Calculated properties

r2SCAN, for the best-conducting or the mean polarisation predicts that Hg3AsF6 [#71] has a photon energy at which transitions between bands give an ε2 of 1 for the best-conducting or the mean polarisation of 7.34 eV and an energy of the lowest plasmon for the best-conducting or the mean polarisation of 4.27 eV.
r2SCAN, for the best-conducting or the mean polarisation predicts that PbSc2C [#194] has a photon energy at which transitions between bands give an ε2 of 1 for the best-conducting or the mean polarisation of 0.31 eV.
r2SCAN, for the best-conducting or the mean polarisation predicts that CoPdO2 [P63/mmc] has a photon energy at which transitions between bands give an ε2 of 1 for the best-conducting or the mean polarisation of 0.71 eV and an energy of the lowest plasmon for the best-conducting or the mean polarisation of 8.37 eV.
r2SCAN+rVV10, for the best-conducting or the mean polarisation predicts that NaBr2 [#139] has a photon energy at which transitions between bands give an ε2 of 1 for the best-conducting or the mean polarisation of 7.87 eV and an energy of the lowest plasmon for the best-conducting or the mean polarisation of 5.00 eV.
r2SCAN, for the best-conducting or the mean polarisation predicts that Zr2BBr2 [#164] has a photon energy at which transitions between bands give an ε2 of 1 for the best-conducting or the mean polarisation of 0.99 eV and an energy of the lowest plasmon for the best-conducting or the mean polarisation of 19.43 eV.
r2SCAN+rVV10, for the best-conducting or the mean polarisation gives Zr2KTe6 [#71] a photon energy at which transitions between bands give an ε2 of 1 for the best-conducting or the mean polarisation of 0.41 eV and an energy of the lowest plasmon for the best-conducting or the mean polarisation of 15.18 eV.
r2SCAN, for the best-conducting or the mean polarisation predicts that PtCaP [#187] has a photon energy at which transitions between bands give an ε2 of 1 for the best-conducting or the mean polarisation of 0.94 eV and an energy of the lowest plasmon for the best-conducting or the mean polarisation of 14.60 eV.
r2SCAN+rVV10, for the best-conducting or the mean polarisation gives Lu3H4Br2 [#164] a photon energy at which transitions between bands give an ε2 of 1 for the best-conducting or the mean polarisation of 0.88 eV and an energy of the lowest plasmon for the best-conducting or the mean polarisation of 0.87 eV.
r2SCAN+rVV10, for the best-conducting or the mean polarisation predicts that Sc2NCl2 [#164] has a photon energy at which transitions between bands give an ε2 of 1 for the best-conducting or the mean polarisation of 1.00 eV and an energy of the lowest plasmon for the best-conducting or the mean polarisation of 1.92 eV.
r2SCAN+rVV10, for the best-conducting or the mean polarisation gives ScKCl3 [#194] a photon energy at which transitions between bands give an ε2 of 1 for the best-conducting or the mean polarisation of 6.06 eV and an energy of the lowest plasmon for the best-conducting or the mean polarisation of 2.08 eV.
r2SCAN+rVV10, for the best-conducting or the mean polarisation predicts that Y3GeC [#221] has a photon energy at which transitions between bands give an ε2 of 1 for the best-conducting or the mean polarisation of 0.54 eV and an energy of the lowest plasmon for the best-conducting or the mean polarisation of 10.56 eV.
r2SCAN+rVV10, for the best-conducting or the mean polarisation predicts that TaSeS [#156] has a photon energy at which transitions between bands give an ε2 of 1 for the best-conducting or the mean polarisation of 0.51 eV and an energy of the lowest plasmon for the best-conducting or the mean polarisation of 21.41 eV.
r2SCAN+rVV10, for the best-conducting or the mean polarisation gives KBaB2H8 [#166] a photon energy at which transitions between bands give an ε2 of 1 for the best-conducting or the mean polarisation of 0.57 eV and an energy of the lowest plasmon for the best-conducting or the mean polarisation of 2.34 eV.
r2SCAN, for the best-conducting or the mean polarisation gives PbZnCa [#186] a photon energy at which transitions between bands give an ε2 of 1 for the best-conducting or the mean polarisation of 0.47 eV.
r2SCAN, for the best-conducting or the mean polarisation gives Sr2N [#166] a photon energy at which transitions between bands give an ε2 of 1 for the best-conducting or the mean polarisation of 1.57 eV and an energy of the lowest plasmon for the best-conducting or the mean polarisation of 1.28 eV.
r2SCAN+rVV10, for the best-conducting or the mean polarisation predicts that ReO2F [#65] has a photon energy at which transitions between bands give an ε2 of 1 for the best-conducting or the mean polarisation of 0.36 eV and an energy of the lowest plasmon for the best-conducting or the mean polarisation of 2.40 eV.
r2SCAN+rVV10, for the best-conducting or the mean polarisation predicts that NaB2N2 [#26] has a photon energy at which transitions between bands give an ε2 of 1 for the best-conducting or the mean polarisation of 5.25 eV and an energy of the lowest plasmon for the best-conducting or the mean polarisation of 2.44 eV.
r2SCAN+rVV10, for the best-conducting or the mean polarisation predicts that InCa2S3 [#139] has a photon energy at which transitions between bands give an ε2 of 1 for the best-conducting or the mean polarisation of 2.63 eV and an energy of the lowest plasmon for the best-conducting or the mean polarisation of 1.67 eV.
r2SCAN, for the best-conducting or the mean polarisation gives ZrCuS2 [#156] a photon energy at which transitions between bands give an ε2 of 1 for the best-conducting or the mean polarisation of 0.31 eV.
r2SCAN, for the best-conducting or the mean polarisation predicts that AlCaB4 [#65] has a photon energy at which transitions between bands give an ε2 of 1 for the best-conducting or the mean polarisation of 0.53 eV.
r2SCAN, for the best-conducting or the mean polarisation gives Cu2H [#164] a photon energy at which transitions between bands give an ε2 of 1 for the best-conducting or the mean polarisation of 1.01 eV and an energy of the lowest plasmon for the best-conducting or the mean polarisation of 2.48 eV.
r2SCAN, for the best-conducting or the mean polarisation gives GaYI [#164] a photon energy at which transitions between bands give an ε2 of 1 for the best-conducting or the mean polarisation of 0.62 eV.
r2SCAN, for the best-conducting or the mean polarisation predicts that Sc2LiO3 [#65] has a photon energy at which transitions between bands give an ε2 of 1 for the best-conducting or the mean polarisation of 1.12 eV and an energy of the lowest plasmon for the best-conducting or the mean polarisation of 2.65 eV.
r2SCAN+rVV10, for the best-conducting or the mean polarisation gives MgNa2P [#129] a photon energy at which transitions between bands give an ε2 of 1 for the best-conducting or the mean polarisation of 1.48 eV and an energy of the lowest plasmon for the best-conducting or the mean polarisation of 1.28 eV.